## ZnIn2S2Te2 (P1)
r²SCAN results
electron band mass: 0.16 m_0

## Sb2ZrO5 (Cmc2_1)
r²SCAN results
electron band mass: 0.70 m_0

## ordered SnS0.25Se1.75 (P3m1)
optB86b-vdW results
electron band mass: 0.32 m_0

## ZrSi2C3 (Imm2)
r²SCAN results
electron band mass: 0.34 m_0

## AgSnI3 (P1)
TASK results
remark: doubtful
electron band mass: 0.26 m_0

## NaInGeF6 (P312)
LDA results
remark: doubtful: it relaxed to a cell whose proportions differ from the given one's by over 8%
electron band mass: 0.61 m_0

## CsKSe (P4/nmm)
r²SCAN results
electron band mass: 0.29 m_0

## ordered Cd0.8Mg0.2Se0.4Te0.6 (R3m)
GGA-PBEsol results
remark: doubtful: the gap is so narrow that the bands may be inverted
electron band mass: 0.06 m_0

## RbLi2As (Fm-3m)
TASK results
electron band mass: 0.47 m_0

## TaIrSi (F-43m)
AM05 results
electron band mass: 0.25 m_0

## In2AlSbAs2 (Cm)
r²SCAN results
electron band mass: 0.05 m_0

## ZrTi2Pt3Si3 (P3m1)
r²SCAN results
electron band mass: 0.51 m_0

## CaSnN2 (I-42d)
GGA-PBEsol results
electron band mass: 0.24 m_0

## GePbSi3C4Sn (P1)
r²SCAN results
electron band mass: 0.35 m_0

## MnReGa2Si2 (Imma)
r²SCAN results
electron band mass: 0.77 m_0

## Cs2K2ZnSb2 (R-3m)
LDA results
electron band mass: 0.23 m_0

## Sr2SI2 (R-3m)
vdW-DF-cx results
electron band mass: 0.70 m_0

## Hf2N2AtBr (C2/c)
r²SCAN+D3(BJ) results
electron band mass: 0.45 m_0

## ordered BeCd0.25Zn0.75Se2 (P3m1)
HLE16 results
electron band mass: 0.26 m_0

## Sr4MgSe5 (R-3m)
HSE06 results
electron band mass: 0.41 m_0

## HfZr2SSe5 (P3m1)
rVV10 results
electron band mass: 0.48 m_0

## Ca2GaSbO6 (C2/m)
HLE17 results
electron band mass: 0.43 m_0

## ordered PbSnSe0.5S0.5Te (Pm)
r²SCAN results
remark: doubtful
electron band mass: 0.22 m_0

## Bi3SbO2S4 (Cm)
GGA-PBEsol results
electron band mass: 0.41 m_0

## CaTl2GeSe4 (I-42m)
r²SCAN results
electron band mass: 0.61 m_0

## SrCa2Bi2 (P-3m1)
r²SCAN results
remark: doubtful
electron band mass: 0.14 m_0

## CaAl2S4 (I422)
GGA-PBEsol results
electron band mass: 0.48 m_0

## Pb2SeBr2 (R-3m)
SCAN+rVV10 results
electron band mass: 0.28 m_0

## LaY2O4I (P4/mmm)
HSE06 results
electron band mass: 0.76 m_0

## YLuTa2O8 (C2)
AM05 results
electron band mass: 1.30 m_0

## ordered Ba0.5Sr0.5Pb2Te3 (C2/m)
GGA-PBEsol results
remark: doubtful
electron band mass: 0.16 m_0

## NaGaH4 (F-43m)
r²SCAN results
remark: doubtful
electron band mass: 0.49 m_0